Computed values

Calculations on Mg<sub>5</sub>Sr<sub>2</sub>As<sub>3</sub>N<sub>2</sub> (I4/mmm, No. 139) with DFT-r2SCAN yield a hyperbolic window width of 0.00 eV and an average interband contribution to Im(ε) in the 800–2500 nm range of 6.1. Calculations on AlGa<sub>4</sub>Zn<sub>3</sub> (R-3m, No. 166) with DFT-r2SCAN yield a real dielectric function ε<sub>1</sub>(633 nm) of -43 and an ε<sub>2</sub> at 633 nm of 26. Calculations on Pb<sub>3</sub>Ba<sub>9</sub>N<sub>2</sub> (P-3m1, No. 164) with DFT-r2SCAN yield a CIE L* of 74, a CIE 1976 a* coordinate of 3, a CIELAB b* of 5 and a chroma (C*<sub>ab</sub>) of 6. With DFT-r2SCAN, we obtain for NaLa5S8 (I-4) an E_above_hull of 0.0 meV per atom, a cohesive energy (E<sub>coh</sub>) of 5.58 eV atom⁻¹ and a theoretical density of 4.82 g/cc.